First-principles data

compound  space group  system  theory  remark  work function Φ [eV]
PtSi  Pnma, orthorhombic  free-standing 0.98 nm diameter [100] nanowire, modeled as a periodic Pt14Si14 cell of 28 atoms  PBEsol on rescaled r²SCAN geometries  this method missed its lab check on elements' work functions; partly reconstructed from the ideal cut  4.83